Simulation summary

- rhombohedral Ag3 Ca4 In1 (R3̄m, no. 166): r2SCAN meta-GGA volume 25.9 Å3/atom
- orthorhombic Al1 Fe1 Pd6 (Cmmm, no. 65): r2SCAN meta-GGA average Bader volume of Fe 10.7 Å3, average Bader volume of Pd 16.5 Å3, average Bader volume of Al 6.4 Å3
- hexagonal Mo1 S4 Se4 W3 (P6̄m2, no. 187): r2SCAN+rVV10 electron occupation of the 3p subshell per sulfur atom 4.3, centroid of the occupied S 3p PDOS (E_VBM = 0) -4.25 eV
- monoclinic Au2 Mg8 Sn1 (Cm, no. 8): r2SCAN meta-GGA average net Bader charge per Mg atom 1.42 e, average net Bader charge per Au atom -4.09 e, average net Bader charge per Sn atom -3.22 e
- monoclinic Br2 Cd1 O2 Pb2 (C2/m, no. 12): r2SCAN+rVV10 shifted to the HSE06 gap long-wavelength index of refraction 2.23, high-frequency dielectric constant ε∞ 4.95, RI at 589 nm 2.32, long-wavelength refractive-index anisotropy 0.064, 589 nm birefringence 0.072, V-number 17
- monoclinic Ga2 Mg1 Mn1 Pt4 (C2/m, no. 12): r2SCAN meta-GGA minimum Mn–Pt interatomic distance 2.67 Å, minimum Pt–Ga interatomic distance 2.67 Å, minimum Mg–Pt interatomic distance 2.70 Å
- YNiGa2 (Cmmm): r2SCAN meta-GGA ρλ along the worst axis 49.1 ×10⁻¹⁶ Ω m²
- Cu2NiPS4 (I-4): r2SCAN meta-GGA hydrostatic pressure coefficient of the energy gap -18.1 meV/GPa, computed band gap volume deformation potential 1.59 eV, computed slope of the minimum direct gap vs. ln(V/V0) 1.24 eV, volume dependence of the magnetic moment, ∂ln m/∂ln V 0.76, K 87.5 GPa